First-principles data

- bare RuAl(110), surface Ru atom (bonded to H, 6 Al and 4 Ru; level with the adsorbate-free surface's top heavy atom; one of 2 alike) beside reacted SiH2Cl2 (split into ClSi (on Ru), 2 × H (on Ru) and Cl (on Al and Ru)), coverage 1.00 per nm²: RPBE ΔSCF on r2SCAN+rVV10 geometries (remark: its lab check passed, but had no case like this; other products may be lower) Ru 3d5/2 relative binding energy (substrate line set to zero) -0.05 eV
- indium gallium zinc oxide (P2/m, No. 10), V_Ga-V_O associate, Ga and Zn ordered in rows, charge -1, on the O site with 2 Ga at 1.88 to 2.15 Å and 2 Zn at 1.97 Å, atom: O with 1 Ga at 1.79 Å and 2 Zn at 1.88 to 2.02 Å, 2.2 Å from the defect: PBEsol ΔSCF on r2SCAN geometries (remark: such values missed their lab check) O 1s BE shift referenced to the same crystallographic site in the pristine host -1.55 eV, O 1s XPS chemical shift vs. the mean of all oxygen sites in the defect-free crystal -1.28 eV
- AlCl(ads) on CoAl(110), mixed Al–Co termination, 0.91 nm² surface supercell: rev-vdW-DF2 (remark: not checked against measurements; lies above a mixture of thinner and denser layers in rev-vdW-DF2) average binding energy per adsorbate at 2.2 per nm², with negative meaning bound -3.01 eV, average binding energy per adsorbate at 3.3 per nm², with negative meaning bound -3.03 eV, average binding energy per adsorbate at 4.4 per nm², with negative meaning bound -3.06 eV, average binding energy per adsorbate at 5.5 per nm², with negative meaning bound -3.08 eV
- MoCl2(OH)4²⁻ (aq), S = 1 state in an octahedral environment: B3LYP-D4/C-PCM with no outer waters maximum harmonic vibrational wavenumber 3770 cm-1
- (0001) slab of AlN in the wurtzite structure between the SrO faces of shorted SrIrO3(001) electrodes, 8 cation planes thick, cubic perovskite SrIrO3 strained to fit the film, abrupt single-domain model, planes counted from the interface that the polarization points away from: r2SCAN+rVV10 (remark: not checked against measurements; an electrode reconstructed) layer-resolved out-of-plane cation–anion polar shift (cation layer 7) 0.54 angstrom, layer-resolved out-of-plane cation–anion polar shift (cation layer 8) 0.49 angstrom
- SiO2/GaN(1-100) interface, model's 21 Si atoms bonded to four O in the amorphous SiO2 in a stack: PBEsol on HSE06 geometries (remark: atoms' shifts narrowly missed their lab check; one small model of the interface; the frozen core made Si's shifts 12% too large in test molecules) average initial-state Si 2p core-level shift relative to the mean binding energy inside the amorphous SiO2 -0.02 eV, lowest initial-state contribution to the silicon 2p chemical shift from the mean peak position inside the amorphous SiO2 -0.35 eV, upper end of the range of initial-state Si 2p binding-energy shifts from the average line inside the a-SiO2 0.41 eV
- H transfer to the surface, BH2OC(CH3)(CHC(CH3)(O))* → BHOC(CH3)(CHC(CH3)(O))* + H*, on Ru(0001): harmonic transition-state theory on RPBE//rev-vdW-DF2 log10 of the reverse reaction rate per site in s⁻¹ at unit coverages and 300 °C 9.8, log10 of the reactive sticking coefficient at 300 °C -1.1
- H/Si(001)-(2×1) with ε∥ = +3.0%, reaction Ge2H6(g) + H* → GeH3* + GeH4(g) (exchange with a surface group; the molecule's Ge atom gives one of its own H atoms to the leaving group, and takes the surface's) at a surface Si atom, surface cell area 2.51 nm²: RPBE//r2SCAN+rVV10 (remark: not checked against measurements) activation energy with respect to the adsorbed reactant 1.33 eV, transition state energy with respect to the isolated reactants 1.67 eV, ΔE‡_rev (adsorbed products) 1.51 eV, energetic span δE, max(Ej − Ei) with state j after state i, desorption included 1.67 eV
- dissociative electron attachment to gas-phase Si(SiH3)2 forming SiH3⁻ and Si(SiH3): ωB97M-V//ωB97X-D3(BJ) (remark: not checked against measurements) 0 K thermochemical threshold energy 1.29 eV
- one tungsten atom adsorbed on a 1T-phase PtSe2 monolayer, surface reaction allowed: GGA-PBEsol (remark: the same calculation in r2SCAN+rVV10 missed its lab check; includes a reaction with the surface) adsorption energy relative to the isolated gas-phase atom (positive = exothermic) 7.19 eV
- amorphous In-Ga-Zn oxide (In:Ga:Zn = 1:3:6), Ga atom (bonded to 4 O; 3.97 Å from the defect) at interstitial H (charge -1; as H on metal; nearest metals Zn at 1.7 Å, In at 1.9 Å, Zn at 2.8 Å, Zn at 2.9 Å and Zn at 3.2 Å): r2SCAN meta-GGA (remark: such values missed their lab check; a learned potential made the glass; usually not the lowest form at this charge) ⁷¹Ga quadrupolar coupling constant C_Q -8.4 MHz, ηQ 0.10
- (101)-oriented α-cristobalite SiO2 with a single-silanol surface concentration of 4.9 × 10¹⁴ cm⁻², Si atom (in C4H11OSi; bonded to O and 2 C, and to O of the surface) of the adsorbed product of the step O-H* + SiMe3(OEt) → O-SiMe2(OEt)* + CH4, surface coverage 0.61 nm⁻²: PBEsol ΔSCF on r2SCAN+rVV10 geometries (remark: its lab check passed, but had no case like this; the product may have lower forms) Si 2p3/2 core-level binding energy (CLBE, from the surface's pre-adsorption vacuum level, aligned to one measured peak) 107.51 eV, Si 2p3/2 relative binding energy (substrate line set to zero) -0.90 eV